When the gas-phase reaction SnEt → Sn + Et is calculated with ωB97M-V//PBE0-D3(BJ) (remark: spin-orbit coupling is treated only roughly), the bond dissociation enthalpy at 298 K is 174.2 kJ/mol, the Gibbs energy of reaction at 298 K and 1 bar is 140 kJ/mol, the Gibbs energy of reaction at 500 K and 1 bar is 117 kJ/mol and the Gibbs energy of reaction at 700 K and 1 bar is 93 kJ/mol.
When clean C54-TiSi2(001) with adsorbed O3 (coverage 0.64 per nm², reacted: split into 3 × O (on Si and Ti), 2 O-O bonds opened) is calculated with r2SCAN+rVV10 (remark: may include a relaxation of the slab itself; the thin slab distorts; the surface is metastable, as it has a lower form), the net Bader charge on the adsorbate's original atoms is -4.60 e and the work function change on adsorption is 0.45 eV.
When the removal of one surface atom as AlF3(g) on AlN(0001) with 75% of the surface Al atoms terminated by NH2 and 25% by NH3, after adsorption of 6.0 HF/nm² (1.00 nm² cell) is calculated with rev-vdW-DF2//r2SCAN+rVV10 (remark: not checked against measurements; an upper bound; the polar slab has an unscreened field), the removal energy (at the easiest site found, with any ligands taken from the surface) is 7.73 eV.
We ran r2SCAN meta-GGA on a freestanding 1.23 nm thick membrane with (111) surface orientation, made of CoSi2 (Fm-3m, no. 225) (12 atomic layers, both faces Si-terminated and cut 0.77 Å above the next Co layer, with 8.2 H atoms/nm² adsorbed in an ordered layer on the top face, 300 K, current along [10-1]) (remark: not checked against measurements) and found that its ballistic conductance per width (Fermi level shifted by -0.2 eV) is 11.4 G₀/nm, its ballistic conductance per width (Fermi level shifted by -0.1 eV) is 11.6 G₀/nm, its ballistic conductance per width (Fermi level shifted by +0.1 eV) is 10.2 G₀/nm and its ballistic conductance per width (Fermi level shifted by +0.2 eV) is 9.42 G₀/nm.
When the reaction O-H* + TiCl4 → O-TiCl3* + HCl at a full inhibitor layer of butanethiol (bound by BuSH + OH* → C4H9S* + H2O; 2.7 per nm²) on amorphous TiO2 with 4.1 OH per nm² (1.46 nm² cell) is calculated with HSE06-D3(BJ)//r2SCAN+rVV10 (remark: not checked against measurements; one patch of a glass that a learned potential made; the separated products may be too high), the reaction energy (from the separated reactants to the separated products) is -0.80 eV.
We ran DFT-LDA on perovskite SrTiO3 ((110) film clamped to the lattice of SrIrO3, space group Cc, pseudocubic axes a ≤ b) (remark: the same calculation in r2SCAN+rVV10 missed its lab check; the cell is polar, so this may be a frozen ferroelectric's response; r2SCAN+rVV10 missed a lab check of how strain shifts anatase's soft mode; omits the quantum motion that keeps real SrTiO3 non-polar) and found that its soft-mode frequency along a is 54 cm-1, its soft-mode frequency along b is 54 cm-1, its soft-mode frequency along c is 29 cm-1, its soft-mode share of the ionic permittivity along a is 0.53, its soft-mode share of the ionic permittivity along b is 0.51 and its soft-mode share of the ionic permittivity along c is 0.47.
We ran RPBE//r2SCAN+rVV10 on the reaction NH2* + H* → NH3(g) (recombinative desorption) at two neighbouring top atoms (Ga-NH2 and Ga-H) on otherwise hydrogen-terminated GaN(0001) surface with one substitutional scandium atom on the nearest same-sublattice top-layer site not bonded to the reaction site (H on three top atoms in four, 1.05 nm² cell) (remark: r2SCAN+rVV10 missed its lab check on barriers; the surface rearranged as it relaxed) and found that its activation barrier is 2.06 eV, its reverse barrier (from the adsorbed products) is 0.34 eV and its overall barrier (largest rise from any state to a later one, desorption included) is 2.11 eV.
We ran scalar-relativistic CCSD(T) on the beryllium–mercury neutral-atom pair in isolation (lowest electronic state found, head-on collision, by centre-of-mass energy) (remark: not checked against measurements) and found that its distance of closest approach (at 1 eV) is 2.020 Å, its distance of closest approach (at 3 eV) is 1.732 Å, its distance of closest approach (at 10 eV) is 1.406 Å, its distance of closest approach (at 30 eV) is 1.117 Å, its distance of closest approach (at 100 eV) is 0.839 Å and its distance of closest approach (at 300 eV) is 0.608 Å.